First-principles data

the gas-phase protolysis SiF4 + (CH3)2NNH2 → SiF3NHN(CH3)2 + HF was studied in PBE0-D3(BJ)//ωB97X-D3(BJ), where its reaction enthalpy at 298 K equals 59.7 kJ/mol.

A surface Hf atom (bonded to 6 O, and to O of the adsorbate; 3.0 Å below the adsorbate-free surface's top heavy atom) beside intact adsorbed SiMe3(OH) on amorphous HfO2 with a surface OH density of 6.7 nm⁻² (coverage 0.84 per nm²) was studied in HSE06 ΔSCF on r²SCAN+rVV10 geometries (remark: its lab check passed, but had no case like this; one small patch, and a learned potential made the glass; its calibration, in a metal, may not carry over; less sure for a transition metal in a compound), where its core-level Hf 4f7/2 binding energy (from the vacuum level of the adsorbate-free surface, calibrated to one measured line) equals 20.97 eV.

A S–S defect pair (S_C–S_C) in 4H-silicon carbide (4H polytype, charge +1, spin 1/2, on the hexagonal site of C and the quasi-cubic site of C, about Cs symmetry, nucleus: Si with 4 C at 1.88 to 1.89 Å, 2.71 Å from the atom with the most spin) was studied in r²SCAN on HSE06 geometries, where its net spin on the atom (in its Voronoi cell) equals 0.054 electrons.

HF(ads) on Si-terminated t-MoSi2(112) (F precoverage = 16.9 nm⁻²) (1.24 nm² cell) was studied in rev-vdW-DF2 (remark: the surface itself rearranges; the layer has a lower arrangement that the search missed; may include a further rebuilding of the surface), where its net Bader charge on the adsorbate equals 0.00 e, its work function change on adsorption equals 0.02 eV and its highest harmonic wavenumber of the adsorbate equals 3827 cm-1.

The etch step (*O)2Si(OH)2 + HF(g) → (*O)SiF(OH)2 + *OH (HF breaking the Si-O back bond, with a neighbouring group of the surface as the proton's relay) on amorphous SiO2 (4.1 OH/nm²) (at a site where one Si atom starts bonded to O at 1.60, O at 1.63, O at 1.64, O at 1.64 Å, 1.45 nm² cell) was studied in ωB97M-V//r²SCAN+rVV10 with a CCSD(T) cluster correction (remark: r2SCAN+rVV10 missed its lab check on barriers; one patch of a glass that a learned potential made; one site of one small amorphous model; the surface is metastable, as it has a lower form), where its activation barrier (from the adsorbed state) equals 2.26 eV.

an O vacancy plus Cl close to the interface between amorphous HfO2 and a WS2 monolayer (1.1 Å into the amorphous HfO2 from interface 1) was studied in r²SCAN+rVV10 (remark: one site in one model; not checked against measurements), where its binding energy (positive if bound) relative to a free Cl atom (charge +1 before and after) equals 4.98 eV.

Within DFT (r2SCAN), an O atom (bonded to 2 In and 2 Zn; to 2 In and 1 Zn without the defect; 3.43 Å from the defect) at interstitial H (charge -1; as a hydroxyl; nearest metals Zn at 2.5 Å, Zn at 2.8 Å, In at 2.8 Å, In at 2.8 Å and Zn at 2.8 Å) in amorphous multicomponent oxide with In, Ga and Zn cations in a mole ratio of 5:1:3 (remark: not checked against measurements; a learned potential made the glass; it may ionize in a larger cell; metals trap two of the electrons, and in HSE06 such forms are almost never as stable as charge +1; includes a lasting rearrangement of the glass; without the cell's charged background, about 0.2 eV higher per unit of positive charge; with the core hole its sign may differ) is found to have an initial-state O 1s binding-energy shift (relative to its element's mean in the defect-free film) of 0.49 eV and an initial-state O 1s binding-energy shift (relative to the same atom without the defect) of 0.78 eV.

Within RPBE//r²SCAN+rVV10, the reaction OH(surface) + 1/2 Cl2(g) → Cl(surface) + 1/2 O2(g) + 1/2 H2(g) on hydroxylated monoclinic ZrO2(001), with 7.5 bridging OH per nm², after replacing 1.9 OH per nm² by Cl (1.07 nm² cell) (remark: not checked against measurements) is found to have a mean reaction energy (from zero up to this coverage) of 1.50 eV.

an N vacancy with added H near the interface of SiO2 on the polar faces of GaN (1.3 Å into the GaN from interface 1, the Ga face, (0001), of GaN against SiO2) was studied in hybrid DFT (HSE06) (remark: one site in one model; one charge is only metastable; the passivant doesn't stay bonded at the defect; includes a wider rearrangement of the stack; its depth differs with its charge; this method missed its lab check), where its transition level above valence band of GaN (0/-1) equals 4.32 eV and its transition level above valence band of GaN (0/-2) equals 3.82 eV.

Within DFT (r2SCAN), F-43m BP with [Te_P] = 2.7×10²¹ cm⁻³ (6.25% of P sites) (periodic array of neutral dopants, at the undoped r2SCAN lattice, no spin-orbit coupling) (remark: not checked against measurements) is found to have a computed band gap of the undoped host of 1.411 eV.

the reaction TaH2(NH2)Cp2* → TaH2Cp2* + NH2* on N-terminated ε-TaN(10-11) was studied in harmonic transition-state theory on r²SCAN+rVV10//rev-vdW-DF2 (remark: the same calculation in rev-vdW-DF2 missed its lab check on barriers; an adsorbate's ring lies on the surface, and has nearly left its metal; the barrier may be too low, as DFT didn't follow the whole path), where its log10 of the backward rate constant in s⁻¹ (300 °C, per site at unit coverages) equals -8.6.

Within r²SCAN-D4/SMD//B3LYP-D4, the breaking of the Ti-O bond in a cluster model of TiO2, Ti(OH)2F-OTi(OH)3, on reaction with HCl in the aqueous phase (3 further explicit waters, etchant at 1 mol/L, its parts already together, a path on which the metal first binds the new group) (remark: this method missed its lab check; the change with temperature is unreliable; a lower path may exist; the metal has fewer neighbors than in many solids, so may react far more easily than its film; the metal may hold too few waters; ωB97M-V's barriers on metals are below measured ones; forms with a further bridge, which can be much lower, were left out) is found to have a log10 of the Eyring rate per bond in s⁻¹ (80 °C, 1 mol/L of preassociated etchant) of 6.0.

grain boundary diffusion of O along the Σ5 (310)[001] symmetric tilt grain boundary in fcc Ag was studied in RPBE (remark: the same calculation in r2SCAN missed its lab check), where its activation energy including any defect formation (along [001]) equals 0.25 eV, its activation energy including any defect formation (along [1-30]) equals 0.53 eV, its activation energy in the easiest direction minus the bulk's equals -0.11 eV and its activation energy in the easiest direction minus the bulk's, plus the segregation energy equals -0.72 eV.

the gas-phase reaction of Ru(PF3)4 with HCl giving the oxidative-addition product RuHCl(PF3)4 was studied in ωB97X-D3(BJ), where its Cl-H distance (broken bond, in the product) equals 2.91 Å, its Cl-H Mayer bond order (broken bond, in the product) equals 0.00, its Ru-Cl distance (new bond in the product) equals 2.41 Å, its Ru-Cl Mayer bond order (new bond in the product) equals 0.81, its Ru-H distance (new bond in the product) equals 1.62 Å and its Ru-H Mayer bond order (new bond in the product) equals 0.80.

A surface F atom (bonded to 2 Al; level with the adsorbate-free surface's top heavy atom) beside reacted SiHCl3 (split into Cl2HSi (on O) and Cl (on Al)) on Al2O3 (amorphous, 7.2 surface F per nm²) (coverage 0.90 per nm²) was studied in r²SCAN+rVV10 (remark: one small patch, and a learned potential made the glass; the surface is metastable, as it has a lower form; other products may be lower), where its shortest bond length F-Al equals 1.80 Å and its longest bond length F-Al equals 1.81 Å.

a silicon dangling bond back-bonded to one oxygen and two germanium atoms near the interface of HfO2/SiO2 on Si0.75Ge0.25(001) biaxially strained to match silicon (0.4 Å into the Si0.75Ge0.25 from interface 4, the lower (001) face of Si0.75Ge0.25 against SiO2, total charge 0, reaction: Si-H + HCl → Si-Cl + H2) was studied in r²SCAN+rVV10 (remark: one path at one site in one model; not checked against measurements), where its reaction energy from separated reactants to separated products equals -1.09 eV.

Within r²SCAN ΔSCF on r²SCAN+rVV10 geometries, a Si atom (in Cl3Si; bonded to 3 Cl, and to O of the surface) of reacted SiCl4 (split into Cl3Si (on O) and Cl (on In)) on pristine bixbyite-type In2O3(111) (coverage 0.56 per nm²) (remark: not checked against measurements; other products may be lower) is found to have a core-level Si 2p3/2 binding-energy shift (relative to Si bonded to 4 Cl in gaseous SiCl4) of -1.37 eV, an initial-state part of the Si 2p3/2 shift (relative to Si bonded to 4 Cl in gaseous SiCl4) of -0.34 eV and a final-state (screening) part of the Si 2p3/2 shift (relative to Si bonded to 4 Cl in gaseous SiCl4) of -1.03 eV.

Within DFT (r2SCAN), Mn at the coherent Ir(111)/Ru(0001) interface (one solute atom per 0.77 nm², matched at 1:1 surface cells, rotated by 0°, Ru strained by 0.5% and 0.5%) (remark: this method missed its lab check; an idealized interface, with no sites tried inside the Ru; the conductor would break within itself first) is found to have a Rice-Wang change in the work of separation per solute atom (negative if embrittling) (solute on the Ir fracture surface) of -0.34 eV and a change in the work of separation per area (solute on the Ir fracture surface) of -0.07 J/m².

Within PBEsol on HSE06 geometries, an O–H defect pair (O_P–H_i) in gallium phosphide (charge +1, spin 1/2, about Cs symmetry, nucleus: Ga with 4 P at 2.36 Å, 3.74 Å from the atom with the most spin) (remark: this charge is never the stable one; the isotropic part lacks core polarization) is found to have an isotropic ⁶⁹Ga hyperfine coupling a of 75.0 MHz and an axial ⁶⁹Ga hyperfine coupling b (A∥ = a + 2b) of 4.52 MHz.

An O atom (bonded to 1 In and 2 Ga; 3.99 Å from the defect) at an O vacancy (charge +2; the missing O was bonded to 3 Ga; nearest metals Ga at 1.8 Å, Ga at 1.9 Å, Ga at 3.3 Å, Ga at 3.5 Å and Ga at 3.6 Å) in amorphous In-Ga oxide (In:Ga = 1:5) was studied in DFT (r2SCAN) (remark: not checked against measurements; a learned potential made the glass; includes a lasting rearrangement of the glass; without the cell's charged background, about 0.2 eV higher per unit of positive charge; with the core hole its sign may differ), where its initial-state O 1s binding-energy shift (relative to its element's mean in the defect-free film) equals 0.19 eV and its initial-state O 1s binding-energy shift (relative to the same atom without the defect) equals -0.01 eV.

Within r²SCAN+rVV10, the band of the Ga-F stretch of F bonded to Ga and W (mixed with the W-O stretch of OH bonded to Ga and W; one mode per cell) at the reacting site before the step O-WF5* + H2O → O-WF4(OH)* + HF (earlier: WF6 binds at O-H and loses F as HF) on amorphous InGaZnO4 surface with 6.9 OH groups per nm² (1.2 nm² cell) (remark: such values missed their lab check in r2SCAN+rVV10; one small patch, and a learned potential made the glass) is found to have a harmonic wavenumber of 467 cm-1 and a harmonic wavenumber with D in place of H of 468 cm-1.

Within G0W0@ωB97X-D3(BJ)//ωB97X-D3(BJ), gaseous CoCl2(tmeda) (name: dichloro(tetramethylethylenediamine)cobalt) (remark: not checked against measurements) is found to have a binding energy of occupied level 25 (counted from the highest, with levels of like energy grouped) of 14.0 eV, a binding energy of occupied level 26 (counted from the highest, with levels of like energy grouped) of 14.4 eV, a binding energy of occupied level 27 (counted from the highest, with levels of like energy grouped) of 14.4 eV, a binding energy of occupied level 28 (counted from the highest, with levels of like energy grouped) of 14.9 eV, a binding energy of occupied level 29 (counted from the highest, with levels of like energy grouped) of 14.9 eV and a binding energy of occupied level 30 (counted from the highest, with levels of like energy grouped) of 15.2 eV.

Cd diffusion by exchange with a vacancy in hexagonal tantalum diboride in P6/mmm, no. 191 (on Ta's site, paired with a vacancy of Ta) was studied in optB86b-vdW on r²SCAN geometries (remark: the same calculation in r2SCAN missed its lab check; a structure wasn't relaxed in its final electronic state), where its activation energy of diffusion at a fixed vacancy concentration equals 5.86 eV.

the aqueous oxidation of the Si-Si bond of Si(OH)3-Si(SiH3)3 (a cluster model of silicon) by H2O2 (3 further explicit waters, etchant at 1 mol/L, multistep oxidation) was studied in ωB97M-V/SMD//B3LYP-D4 (remark: this method missed its lab check), where its Gibbs energy barrier at 25 °C (largest rise from the reactants or any minimum reached first) equals 93.2 kJ/mol, its log10 of the Eyring rate per bond in s⁻¹ (25 °C, 1 mol/L of etchant) equals -3.5 and its log10 of the second-order Eyring rate constant per bond in L mol⁻¹ s⁻¹ (25 °C, dilute limit) equals -3.5.